orthorhombic scandium indium boride (Sc3InB4) in Pmmm; HSE06; E_f -0.7 eV per atom
trigonal indium manganese gallium fluoride (InMnGaF6) in P312, +1.5% isotropic strain within the (0001) plane; HSE06; net spin moment 0.6 μB/atom
cubic intermetallic Ni2GaAl in Fm-3m; r2SCAN; B0 177 GPa
cubic barium zirconium palladium oxide (Ba2ZrPdO6) in Fm-3m; r2SCAN (remark: doubtful); effective mass of electrons 0.38 m0
trigonal TiSi5C6 in P3m1; r2SCAN; calculated direct band gap 1.455 eV
In3B2NAs4 in R3m; SOGGA; E_f 0.3 eV per atom
NaBaTa2O6 in P4/mmm; r²SCAN+SOC; density of states within about 0.2 eV of the Fermi energy 0.170 states/eV per atom
orthorhombic FeGeO3 in Pmma, constrained to the CuGeO3 lattice; r2SCAN; net spin moment 0.8 μB/atom
Ti3Ta2NbMo3Al3 in Cmm2; PBEsol; polycrystalline P-wave velocity 5.719 km/s; polycrystalline transverse sound velocity 3.076 km/s; Debye temperature ΘD from the average sound velocity 405.4 K
YBiOS2 in Ima2; HSE06; calculated direct band gap 2.385 eV
monoclinic scandium oxide (Sc2O3) in C2/m; PBEsol; lowest optical phonon frequency at Γ (imaginary shown as negative) 100.0 cm-1; orientationally averaged electronic relative permittivity εr,∞ 4.674; isotropically averaged refractive index n(λ → ∞) 2.162; vs measured: Sc2O3 (Ia-3): electronic permittivity 3.96 (square of refractive index), refractive index 1.91
hexagonal YHBrI in P6_3mc, under 1 GPa; evGW@r²SCAN; calculated direct band gap 5.498 eV